DFT results

Crystal  Case  Theory  Remark  Result
low-density amorphous structure of InGaZnO$_4$ at 5.24 grams per cubic centimetre  Ga atom (bonded to 4 O at 1.81 to 1.89 Å) (the highest in coupling of 3 such), defect-free, quenched sample 1  HSE06 on r²SCAN geometries  such values missed their lab check; a learned potential made the glass; the sign means little, as η is near 1  nuclear quadrupole coupling constant C_Q of ⁷¹Ga -20.3 MHz
amorphous indium gallium oxide with an atomic In:Ga ratio of 1:1  Ga atom (bonded to 4 O; 3.05 Å from the defect) at an O vacancy (charge 0; the missing O was bonded to 1 In and 2 Ga; nearest metals Ga at 1.6 Å, In at 1.6 Å, Ga at 2.7 Å, Ga at 3.0 Å and In at 3.2 Å)  DFT (r2SCAN)  such values missed their lab check; a learned potential made the glass  nuclear quadrupole coupling constant C_Q of ⁷¹Ga 10.0 MHz; asymmetry η$_Q$ of the quadrupole coupling tensor 0.47